Computed values

hexagonal Mg3Sc3Zn2Al (space group No. 189) was studied in HSEsol, where its bulk modulus equals 65 GPa.